Q: What does r2SCAN+rVV10 give for a single Cu adatom on diamond(111), with one H on each top C atom (remark: a lower site between the capping atoms may have been missed)?
A: The minimum adatom–H distance in the ground-state adsorption geometry is 2.08 Å, the adatom height at the lowest-energy site, relative to the outermost atom of the clean surface is 1.53 Å, the Bader partial charge at the energetically preferred site is -0.02 e and the unsigned Hirshfeld spin moment of the adatom in its ground-state adsorption site is 0.75 μB.

Task: estimate the r2SCAN+rVV10 result for a single Mg adatom on Si(111), with one CH3 on each top Si atom.
Answer: minimum adatom–H distance in the ground-state adsorption geometry 3.51 Å, adatom height at the lowest-energy site, relative to the outermost atom of the clean surface 3.16 Å, Bader partial charge at the energetically preferred site 0.05 e and unsigned Hirshfeld spin moment of the adatom in its ground-state adsorption site 0.00 μB